When Ca2MgN2 in C2/m (+1% biaxial strain in the (001) plane, other dimensions held) is calculated with DFT (r2SCAN) (remark: without LO-TO splitting), the ω$_{max}$(Γ) is 564 1/cm. When MgRuCuSn in F-43m is calculated with BEEF-vdW (remark: without LO-TO splitting), the ω$_{max}$(Γ) is 263 1/cm. We ran DFT (LDA) on CaGa$_{2}$S$_{2}$Te$_{2}$ in C2 (remark: without LO-TO splitting) and found that its ω$_{max}$(Γ) is 361 1/cm. We ran DFT (r2SCAN) on NiGe in P63/mmc (remark: without LO-TO splitting) and found that its ω$_{max}$(Γ) is 318 1/cm. We ran DFT (r2SCAN) on BaTiF6 in R-3m (-1.2% uniaxial strain along [11-20]) (remark: without LO-TO splitting) and found that its ω$_{max}$(Γ) is 620 1/cm. When Sc$_{2}$TaPt$_{3}$ in Immm is calculated with DFT (PBEsol) (remark: without LO-TO splitting), the ω$_{max}$(Γ) is 229 1/cm. We ran HSEsol on MgAg2SnSe4 in I-42m (+0.5% biaxial strain in the (100) plane) (remark: without LO-TO splitting) and found that its ω$_{max}$(Γ) is 284 1/cm. When NbMoN in P31m is calculated with MACE-MPA-0 (machine-learned potential) (remark: without LO-TO splitting), the ω$_{max}$(Γ) is 484 1/cm.